First-principles data

Zr₅Si₂Sb₂ (Cmce) | r²SCAN | real dielectric function ε1(633 nm) 3.6 | imaginary part of the relative permittivity at 633 nm 14
RbGaO₂ (Pbca) | r2SCAN + spin-orbit coupling | magnitude of the valence-band spin splitting 0.00 meV | k-linear spin-splitting coefficient of the valence band 0.00 eV Å | conduction band spin-splitting energy 0.00 meV | coefficient α of the linear-in-k spin splitting in the conduction band 0.00 eV Å
CaCl₂·2H₂O (Pbcn) | r2SCAN+rVV10 | magnitude of CQ(O) 9.09 MHz | highest NQR transition frequency for O 2.51 MHz | Cl-site Vzz -2.13 ×10²¹ V/m² | Cl-site field-gradient asymmetry parameter 0.61 | magnitude of CQ(Cl) 4.20 MHz | highest NQR transition frequency for Cl 2.23 MHz
Y2MnCrO6 (P21/c) | r2SCAN+U | electron density-of-states effective mass 4.5 mₑ | effective density of states in the conduction band at 300 K 2.4e+20 cm^-3 | energy of the next same-spin conduction band above the lowest conduction band 0.00 eV | effective hole mass 2.8 mₑ | density-of-states mass md* for holes 6.0 mₑ | NV (300 K) 3.7e+20 cm^-3
xanthiosite (nickel orthoarsenate) (P2₁/c) | r2SCAN+U | per-atom electron population of the occupied Ni(3d) states 8.2 | centre of gravity of the occupied Ni 3d states with respect to the top of the valence band -2.37 eV | per-atom electron population of the occupied As(4s) states 0.6 | centre of gravity of the occupied As 4s states with respect to the top of the valence band -9.09 eV | per-atom electron population of the occupied As(4p) states 1.2 | centre of gravity of the occupied As 4p states with respect to the top of the valence band -5.28 eV
Sc₂Zn₆Sn₃ (P6̄2m) | r²SCAN | C11 106 GPa | C12 70.8 GPa | C13 45.5 GPa | C33 140 GPa | C44 31.2 GPa
Cs₂UCl₅F (Cm) | r2SCAN+U | hole effective mass along b 22 mₑ
Gd₂CF₂ (P3̄m1) | r²SCAN | Gd-site Vzz 4.74 ×10²¹ V/m² | Gd-site field-gradient asymmetry parameter 0.07 | magnitude of CQ(Gd) 145 MHz | highest NQR transition frequency for Gd 72.8 MHz | C-site Vzz -0.03 ×10²¹ V/m² | C-site field-gradient asymmetry parameter 0.25
Na₈As₂Po (Immm) | r2SCAN+rVV10 | Na–Na nearest-neighbor distance 2.91 Å | shortest Na–As distance 2.97 Å | shortest Na–Po distance 3.22 Å
RbYbSb (P4/nmm) | r2SCAN+rVV10 | electron effective mass in the ab plane 0.85 mₑ | electron effective mass along c 0.45 mₑ
CoPt3 (P4/mmm) | r²SCAN | bare intraband plasma frequency ħω_p 7.19 eV | smallest eigenvalue of the unscreened plasma frequency tensor 5.86 eV | Q_LSP (−ε′/ε″) at 633 nm 0.66 | absorptance averaged over the solar spectrum in the opaque limit 25 % | T_vis of a 10 nm film 17 % | width of the energy range where the principal components of Re ε differ in sign 0.00 eV
NiPtZn2 (Fm-3m) | r²SCAN | CIELAB lightness L* 78 | a* value -5 | CIELAB b* -3 | C*ab 6